{"formula": "Nb5Rh4Zn", "sg": "P4/mmm, no. 123", "xc": "r²SCAN", "reflectance (450 nm) [%]": 59, "reflectance (550 nm) [%]": 62, "reflectance (633 nm) [%]": 60, "reflectance (650 nm) [%]": 60}
{"formula": "Cs2Li3GaO4", "sg": "Ibam, no. 72", "xc": "r²SCAN", "bulk over shear modulus": 1.85, "longitudinal sound speed [km/s]": 4.35, "transverse sound speed [km/s]": 2.44, "mean sound speed [km/s]": 2.71, "Debye temperature [K]": 328, "minimum lattice thermal conductivity [W/(m K)]": 0.85}
{"formula": "YbFe6Ge6", "sg": "P6/mmm, no. 191", "xc": "r²SCAN", "mean Bader charge (Yb) [e]": 1.34, "mean Bader charge (Fe) [e]": 0.15, "mean Bader charge (Ge) [e]": -0.38}
{"formula": "CaCoN3", "sg": "Pmma, no. 51", "xc": "r²SCAN", "mean Bader basin volume (Ca) [Å³]": 12.8, "mean Bader basin volume (Co) [Å³]": 13.7, "mean Bader basin volume (N) [Å³]": 14.3}
{"formula": "LiPdF6", "sg": "R-3, no. 148", "xc": "r²SCAN", "plasma frequency [eV]": 1.28, "rms Fermi velocity [×10⁵ m/s]": 1.06, "resistivity times mean free path [×10⁻¹⁶ Ω m²]": 33.8, "lowest plasma frequency [eV]": 1.19, "highest plasma frequency [eV]": 1.45, "resistivity times mean free path along best axis [×10⁻¹⁶ Ω m²]": 27.3}
{"formula": "Rb2CeAu2Se4", "sg": "C2/m, no. 12", "xc": "r2SCAN+rVV10", "formation energy [eV per atom]": -1.15}
{"formula": "SnIr2Te6", "sg": "C2/m, no. 12", "xc": "r2SCAN+rVV10", "mean Bader basin volume (Sn) [Å³]": 23.2, "mean Bader basin volume (Ir) [Å³]": 20.9, "mean Bader basin volume (Te) [Å³]": 30.1}
{"formula": "NiSiO3", "sg": "C2/c", "xc": "r2SCAN+U", "electrons per atom (filled shells, Ni 3d)": 8.2, "band centre from the valence band top (filled shells, Ni 3d) [eV]": -2.51, "electrons per atom (filled shells, Si 3p)": 0.9, "band centre from the valence band top (filled shells, Si 3p) [eV]": -5.23, "electrons per atom (filled shells, O 2p)": 5.2, "band centre from the valence band top (filled shells, O 2p) [eV]": -3.50}
{"formula": "TiVW6", "sg": "P4/mmm", "xc": "r²SCAN", "interband ε2 (0.5 eV)": 64, "interband ε2 (0.75 eV)": 35, "interband ε2 (1 eV)": 24, "interband ε2 (1.25 eV)": 28, "interband ε2 (1.5 eV)": 29, "interband ε2 (2 eV)": 23}
{"formula": "Pd8Au2As", "sg": "P4/mmm, no. 123", "xc": "r²SCAN", "formation energy [eV per atom]": -0.19}
{"formula": "Sc3RuGa2", "sg": "P4/mmm, no. 123", "xc": "r²SCAN", "mean interband ε2 from 800 to 2500 nm": 18}
{"formula": "Ag2Cr3TaS8", "sg": "P2/m, no. 10", "xc": "r2SCAN shifted to the HSE06 gap", "calculated onset above band gap [eV]": 0.06, "onset of direct absorption at 10 per μm [eV]": 1.90, "direct absorption at 589 nm [per μm]": 27, "efficiency of an ideal solar cell 0.5 μm thick by direct absorption [%]": 31.4}
{"formula": "Ce2Ni3Os", "sg": "R-3m, no. 166", "xc": "r²SCAN", "absorption of a small sphere in water (400 to 700 nm) [μm²/μm³]": 10, "absorption of a small sphere in water (700 to 1350 nm) [μm²/μm³]": 3.2}
{"formula": "CeNi2As2", "sg": "P4/nmm", "xc": "r²SCAN", "formation energy [eV per atom]": -0.90}
{"formula": "CrNi14Cu", "sg": "P4/mmm, no. 123", "xc": "r²SCAN", "field gradient Vzz (Cr) [×10²¹ V/m²]": -0.42, "field gradient's asymmetry (Cr)": 0.00, "quadrupole coupling size (Cr) [MHz]": 1.52, "highest NQR line (Cr) [MHz]": 0.758, "field gradient Vzz (Cu) [×10²¹ V/m²]": 0.02}
{"formula": "La2WMoC3", "sg": "Cm, no. 8", "xc": "r²SCAN", "interband ε2 (3 eV)": 11, "interband ε2 (5 eV)": 9.4}
{"formula": "Sc5Ga4", "sg": "C2/m", "xc": "r²SCAN", "remark": "metallic, and in good metals electrons carry most of the heat", "bulk over shear modulus": 1.55, "longitudinal sound speed [km/s]": 5.67, "transverse sound speed [km/s]": 3.34, "mean sound speed [km/s]": 3.70, "Debye temperature [K]": 403, "minimum lattice thermal conductivity [W/(m K)]": 0.92}
{"formula": "Co3Pt", "sg": "Pmmn, no. 59", "xc": "r²SCAN", "elastic constant (C11) [GPa]": 414, "elastic constant (C12) [GPa]": 134, "elastic constant (C13) [GPa]": 164, "elastic constant (C22) [GPa]": 385, "elastic constant (C23) [GPa]": 161, "elastic constant (C33) [GPa]": 366}
{"formula": "TlGd2CuS4", "sg": "Cmcm", "xc": "r²SCAN", "volume [Å³ per atom]": 23.5}
{"formula": "Sc4RuBi", "sg": "C2/c", "xc": "r²SCAN", "states at the Fermi level [per eV per atom]": 0.75}
{"formula": "Nb2W3Mo2", "sg": "C2/m, no. 12", "xc": "r²SCAN", "plasma frequency [eV]": 6.75, "rms Fermi velocity [×10⁵ m/s]": 8.06, "resistivity times mean free path [×10⁻¹⁶ Ω m²]": 9.21, "lowest plasma frequency [eV]": 6.36, "highest plasma frequency [eV]": 7.10, "resistivity times mean free path along best axis [×10⁻¹⁶ Ω m²]": 8.48}
{"formula": "Ba2CoRuO6", "sg": "C2/m", "xc": "r2SCAN+U", "electrons per atom (filled shells, Ba 5p)": 5.9, "band centre from the valence band top (filled shells, Ba 5p) [eV]": -11.22, "electrons per atom (filled shells, Co 3d)": 7.0, "band centre from the valence band top (filled shells, Co 3d) [eV]": -3.68, "electrons per atom (filled shells, Ru 4d)": 5.6, "band centre from the valence band top (filled shells, Ru 4d) [eV]": -4.27}
{"formula": "Ca2NiZn2", "sg": "Ibam, no. 72", "xc": "r²SCAN", "nearest neighbours (Ni–Zn) [Å]": 2.38, "nearest neighbours (Ca–Ni) [Å]": 2.98}
{"formula": "Tl3VBr7", "sg": "C2, no. 5", "xc": "r2SCAN+U+rVV10", "volume [Å³ per atom]": 30.9}